DFT results

r²SCAN+rVV10 run on Pca2_1 ZrO2 (101) slab in vacuum (8 cation layers), c as polar axis, peroxo groups on both surfaces from 1 additional O per 37 Å² on each (remark: not checked against measurements; it may have no barrier to the lower form; only metastable) finished: mean metal–ligand bond distance ⟨d⟩ in metal layer 7 numbered from the positive polar face = 2.111 Å, mean metal–ligand bond distance ⟨d⟩ in metal layer 8 numbered from the positive polar face = 2.109 Å
r²SCAN+rVV10 run on unsupported (10-10) film of hexagonal (P-3m1) La2O3, 8 cation layers thick, orientation given in the axes of a 3.9 × 3.9 × 6.1 Å cell, both faces clean (remark: not checked against measurements) finished: mean bond length in cation plane 7 from the higher-E_vac surface = 2.447 Å, mean bond length in cation plane 8 from the higher-E_vac surface = 2.383 Å